MgMnSi (space group P4/nmm, No. 129) (-1.2% uniaxial strain along [001]) was studied in GGA-PBEsol, where its avg. transverse strain ε_T equals 0.293 %.
Within r2SCAN meta-GGA, AgZnTe2 (space group I-42d, No. 122) (+1.5% uniaxial strain along [110]) is found to have an avg. transverse strain ε_T of -0.606 %.
CuAl2-type FeGe2 (-0.75% uniaxial strain along [001]) was studied in r2SCAN meta-GGA, where its avg. transverse strain ε_T equals 0.127 %.
Hg3Zn3Se4Te2 (space group P3m1, No. 156) (-1.5% uniaxial strain along [0001]) was studied in r2SCAN meta-GGA, where its avg. transverse strain ε_T equals 0.456 %.